Compound	Symmetry	Theory	Remark	E_form [eV/atom]
TaVC2	P-6m2	AM05	doubtful: it includes the strain energy of another functional's geometry	-0.1